Computed values

transition-state theory on RPBE with PBEsol's prefactor predicts that a single C adatom on the Pd(111) surface (remark: the same calculation in r2SCAN+rVV10 missed its lab check on barriers; the program warned about an electronic state; the slab's magnetism may be an artefact) has a Γ_hop per path in the easiest direction at 25 °C of 1100 s⁻¹, a Γ_hop per path in the easiest direction at 100 °C of 120000 s⁻¹, a Γ_hop per path in the easiest direction at 250 °C of 2.4e+07 s⁻¹ and a Γ_hop per path in the easiest direction at 400 °C of 4.6e+08 s⁻¹.

transition-state theory on PBEsol with r2SCAN+rVV10's prefactor gives a single ruthenium adatom on Mo(110) whose surface layer is a quarter Mg (remark: not checked against measurements; the added element's arrangement is assumed) a Γ_hop per path in the easiest direction at 25 °C of 3.2e-18 s⁻¹, a Γ_hop per path in the easiest direction at 100 °C of 3.2e-12 s⁻¹, a Γ_hop per path in the easiest direction at 250 °C of 2.3e-05 s⁻¹ and a Γ_hop per path in the easiest direction at 400 °C of 0.14 s⁻¹.

transition-state theory on RPBE gives one ruthenium adatom on a 1×1 commensurate nickel overlayer two atomic layers thick on Co(0001) (remark: not checked against measurements; the added element's arrangement is assumed; only a scale, as the barrier is under 3 kT) a Γ_hop per path in the easiest direction at 100 °C of 1.7e+11 s⁻¹, a Γ_hop per path in the easiest direction at 250 °C of 3.5e+11 s⁻¹ and a Γ_hop per path in the easiest direction at 400 °C of 5.2e+11 s⁻¹.

transition-state theory on PBEsol predicts that a single W adatom on W(110) with a 3:1 W:Mn mixed surface layer (remark: not checked against measurements; the added element's arrangement is assumed) has a Γ_hop per path in the easiest direction at 25 °C of 1.3e-15 s⁻¹, a Γ_hop per path in the easiest direction at 100 °C of 3.8e-10 s⁻¹, a Γ_hop per path in the easiest direction at 250 °C of 0.00065 s⁻¹ and a Γ_hop per path in the easiest direction at 400 °C of 1.9 s⁻¹.

transition-state theory on PBEsol with r2SCAN+rVV10's prefactor predicts that a single Ru adatom atop a coherently strained Pd monolayer on Ru(0001) (remark: not checked against measurements; the added element's arrangement is assumed; only a scale, as the barrier is under 3 kT) has a Γ_hop per path in the easiest direction at 400 °C of 1.6e+11 s⁻¹.

transition-state theory on rev-vdW-DF2 with r2SCAN+rVV10's prefactor gives Cu/graphene (single adatom) (remark: the same calculation in r2SCAN+rVV10 missed its lab check on barriers; only a scale, as the barrier is under 3 kT) a Γ_hop per path in the easiest direction at 25 °C of 7e+11 s⁻¹, a Γ_hop per path in the easiest direction at 100 °C of 7.4e+11 s⁻¹, a Γ_hop per path in the easiest direction at 250 °C of 7.9e+11 s⁻¹ and a Γ_hop per path in the easiest direction at 400 °C of 8.2e+11 s⁻¹.

transition-state theory on PBEsol predicts that a single Cu adatom on Cu(100) with a 3:1 Cu:Ti mixed surface layer (remark: not checked against measurements; the added element's arrangement is assumed) has a Γ_hop per path in the easiest direction at 25 °C of 35 s⁻¹, a Γ_hop per path in the easiest direction at 100 °C of 6100 s⁻¹, a Γ_hop per path in the easiest direction at 250 °C of 2.2e+06 s⁻¹ and a Γ_hop per path in the easiest direction at 400 °C of 5.8e+07 s⁻¹.

transition-state theory on r2SCAN+rVV10 gives a single Ta adatom on clean TaC(100) (remark: this method missed its lab check on barriers) a Γ_hop per path in the easiest direction at 25 °C of 8.1e+06 s⁻¹, a Γ_hop per path in the easiest direction at 100 °C of 8.7e+07 s⁻¹, a Γ_hop per path in the easiest direction at 250 °C of 1.3e+09 s⁻¹ and a Γ_hop per path in the easiest direction at 400 °C of 6e+09 s⁻¹.

transition-state theory on PBEsol with r2SCAN+rVV10's prefactor gives an adsorbed W monomer on compressively strained Ir(111) (3%, biaxial) (remark: not checked against measurements) a Γ_hop per path in the easiest direction at 25 °C of 460 s⁻¹, a Γ_hop per path in the easiest direction at 100 °C of 43000 s⁻¹, a Γ_hop per path in the easiest direction at 250 °C of 7.7e+06 s⁻¹ and a Γ_hop per path in the easiest direction at 400 °C of 1.4e+08 s⁻¹.

transition-state theory on PBEsol predicts that a single Rh adatom on two layers of pseudomorphic Ir on Rh(111) (remark: not checked against measurements; the added element's arrangement is assumed) has a Γ_hop per path in the easiest direction at 25 °C of 5.2e+08 s⁻¹, a Γ_hop per path in the easiest direction at 100 °C of 2.8e+09 s⁻¹, a Γ_hop per path in the easiest direction at 250 °C of 1.9e+10 s⁻¹ and a Γ_hop per path in the easiest direction at 400 °C of 5.5e+10 s⁻¹.

transition-state theory on rev-vdW-DF2 with r2SCAN+rVV10's prefactor gives a single Ni adatom on clean AlN(10-10) (remark: the same calculation in r2SCAN+rVV10 missed its lab check on barriers; functionals disagree on its spin) a Γ_hop per path in the easiest direction at 25 °C of 1.7e+06 s⁻¹, a Γ_hop per path in the easiest direction at 100 °C of 3.2e+07 s⁻¹, a Γ_hop per path in the easiest direction at 250 °C of 9.2e+08 s⁻¹ and a Γ_hop per path in the easiest direction at 400 °C of 6e+09 s⁻¹.

transition-state theory on RPBE with r2SCAN+rVV10's prefactor gives a single copper adatom on Ta(110) whose surface layer is a quarter Zr (remark: not checked against measurements; the added element's arrangement is assumed) a Γ_hop per path in the easiest direction at 25 °C of 150 s⁻¹, a Γ_hop per path in the easiest direction at 100 °C of 17000 s⁻¹, a Γ_hop per path in the easiest direction at 250 °C of 3.8e+06 s⁻¹ and a Γ_hop per path in the easiest direction at 400 °C of 7.4e+07 s⁻¹.

transition-state theory on PBEsol predicts that a single W adatom on the Al(111) surface (remark: the same calculation in r2SCAN+rVV10 missed its lab check on barriers; functionals disagree on its spin; the prefactor is assumed, and may be tenfold off) has a Γ_hop per path in the easiest direction at 25 °C of 2.8e+09 s⁻¹, a Γ_hop per path in the easiest direction at 100 °C of 1.6e+10 s⁻¹, a Γ_hop per path in the easiest direction at 250 °C of 1.3e+11 s⁻¹ and a Γ_hop per path in the easiest direction at 400 °C of 4.6e+11 s⁻¹.

transition-state theory on rev-vdW-DF2 with r2SCAN+rVV10's prefactor predicts that one silicon atom adsorbed on a 1T-phase HfS2 monolayer (remark: the same calculation in r2SCAN+rVV10 missed its lab check on barriers) has a Γ_hop per path in the easiest direction at 25 °C of 14000 s⁻¹, a Γ_hop per path in the easiest direction at 100 °C of 770000 s⁻¹, a Γ_hop per path in the easiest direction at 250 °C of 7.4e+07 s⁻¹ and a Γ_hop per path in the easiest direction at 400 °C of 9.2e+08 s⁻¹.

transition-state theory on r2SCAN+rVV10 predicts that a single Rh atom adsorbed on clean WC(0001) with W as the outermost layer (remark: this method missed its lab check on barriers) has a Γ_hop per path in the easiest direction at 25 °C of 26 s⁻¹, a Γ_hop per path in the easiest direction at 100 °C of 4700 s⁻¹, a Γ_hop per path in the easiest direction at 250 °C of 1.8e+06 s⁻¹ and a Γ_hop per path in the easiest direction at 400 °C of 4.8e+07 s⁻¹.

transition-state theory on r2SCAN+rVV10 gives a single adatom of Si on a one-layer-thick MoS2 sheet (remark: this method missed its lab check on barriers; assumes that the spin changes freely along the path; functionals disagree on its spin) a Γ_hop per path in the easiest direction at 25 °C of 1.2e+08 s⁻¹, a Γ_hop per path in the easiest direction at 100 °C of 7.4e+08 s⁻¹, a Γ_hop per path in the easiest direction at 250 °C of 6e+09 s⁻¹ and a Γ_hop per path in the easiest direction at 400 °C of 1.9e+10 s⁻¹.

transition-state theory on RPBE with r2SCAN+rVV10's prefactor predicts that a single Sb adatom on the Ag(111) surface (remark: the same calculation in r2SCAN+rVV10 missed its lab check on barriers; only a scale, as the barrier is under 3 kT) has a Γ_hop per path in the easiest direction at 25 °C of 2e+11 s⁻¹, a Γ_hop per path in the easiest direction at 100 °C of 3.1e+11 s⁻¹, a Γ_hop per path in the easiest direction at 250 °C of 5e+11 s⁻¹ and a Γ_hop per path in the easiest direction at 400 °C of 6.5e+11 s⁻¹.

transition-state theory on HSE06//r2SCAN+rVV10 with r2SCAN+rVV10's prefactor predicts that a single Au_ad on clean Al2O3(0001) (α phase) (remark: the same calculation in r2SCAN+rVV10 missed its lab check on barriers) has a Γ_hop per path in the easiest direction at 25 °C of 8.7e+07 s⁻¹, a Γ_hop per path in the easiest direction at 100 °C of 6.2e+08 s⁻¹, a Γ_hop per path in the easiest direction at 250 °C of 5.8e+09 s⁻¹ and a Γ_hop per path in the easiest direction at 400 °C of 2e+10 s⁻¹.

transition-state theory on rev-vdW-DF2 predicts that a single F adatom on bare TiN(111), ending in Ti (remark: the same calculation in r2SCAN+rVV10 missed its lab check on barriers; the program warned about an electronic state) has a Γ_hop per path in the easiest direction at 25 °C of 5.5e+07 s⁻¹, a Γ_hop per path in the easiest direction at 100 °C of 5.4e+08 s⁻¹, a Γ_hop per path in the easiest direction at 250 °C of 7.3e+09 s⁻¹ and a Γ_hop per path in the easiest direction at 400 °C of 3.1e+10 s⁻¹.

transition-state theory on rev-vdW-DF2 with r2SCAN+rVV10's prefactor gives a single Mo adatom on bare NiAl(110) (remark: the same calculation in r2SCAN+rVV10 missed its lab check on barriers; functionals disagree on its spin) a Γ_hop per path in the easiest direction at 25 °C of 0.18 s⁻¹, a Γ_hop per path in the easiest direction at 100 °C of 77 s⁻¹, a Γ_hop per path in the easiest direction at 250 °C of 78000 s⁻¹ and a Γ_hop per path in the easiest direction at 400 °C of 3.6e+06 s⁻¹.

transition-state theory on r2SCAN+rVV10 predicts that a single Cu adatom on bare InP(110) (remark: this method missed its lab check on barriers; a lower route may have been missed; the prefactor is assumed, and may be tenfold off) has a Γ_hop per path in the easiest direction at 25 °C of 180000 s⁻¹, a Γ_hop per path in the easiest direction at 100 °C of 4.6e+06 s⁻¹, a Γ_hop per path in the easiest direction at 250 °C of 1.8e+08 s⁻¹ and a Γ_hop per path in the easiest direction at 400 °C of 1.4e+09 s⁻¹.